DFT results

- Al9 Cu2 Y1 (I41/amd): r2SCAN meta-GGA CIELAB lightness L* 90, CIE a* 0.00, CIE 1976 b* coordinate 2, C* 2